First-principles data

cubic In2O3, Zr–Mg complex (Zr_{In}–Mg_{In}), charge +1, spin 1/2, on the In site with 6 O at a mean 2.18 Å and the In site with 6 O at a mean 2.19 Å, about C1 symmetry, nucleus: In with 5 O at 2.09 to 2.19 Å, 2.58 Å from the atom with the most spin / HSE06 / quadrupole coupling eQVzz/h of ¹¹⁵In: 147 MHz / field-gradient asymmetry η: 0.58 / net spin on the atom (in its Voronoi cell): -0.005 electrons / net s spin on the atom (in its PAW sphere): -0.009 electrons / net p spin on the atom (in its PAW sphere): -0.008 electrons / net d spin on the atom (in its PAW sphere): 0.007 electrons